Calculated properties

BaCuSn2 in No. 63 | DFT (r2SCAN) | bandwidth of hyperbolic dispersion: 0.00 eV | chroma: 4 | L* value: 74 | a*: 0.00 | b* component in CIE L*a*b* color space: 4 | plasma energy (minimum over polarisation directions): 2.70 eV
CaMn2As2 in No. 164, start: r²SCAN | G0W0@r2SCAN | r2SCAN+G0W0 band gap: 0.91 eV | smallest direct QP gap between same-spin bands from single-shot GW on r2SCAN: 1.92 eV | splitting between majority- and minority-spin conduction band minima in r²SCAN-based G0W0: 0.00 eV | energy separation between the spin-up and spin-down valence band maxima in single-shot GW starting from r2SCAN: 0.00 eV
SnAsTe in No. 166 | rVV10 | total magnetic moment per atom: 0.0 μ_B/atom
NaSb3F10 in P63 | DFT (r2SCAN) | enthalpy of formation: -2.6 eV atom⁻¹
WOBr3 in P42nm | DFT (r2SCAN) | calculated E_gap: 0.5 eV
Au3ScCl6 in No. 163 | hybrid DFT (HSE06) | calculated E_g^dir: 2.61 eV | calculated E_g^SOC: 2.36 eV
ReTc3 in No. 187 | anisotropic Eliashberg theory in PBEsol | anisotropic Eliashberg T_c: 4.9 K
LiBeP in No. 129 | r2SCAN+rVV10 | enthalpy of formation: -0.7 eV atom⁻¹
CeCl2F6 in No. 121 | r2SCAN+rVV10 | atomic volume: 15 Å³/atom
YIr2B2C in No. 139 | DFT (r2SCAN) | atomic volume: 12 Å³/atom
SbB5As4O20 in No. 82 | an optimally tuned hybrid with spin-orbit coupling | calculated E_gap: 7.4 eV
KBi(IO3)4 in No. 9 | r2SCAN+rVV10 | calculated E_gap: 3.6 eV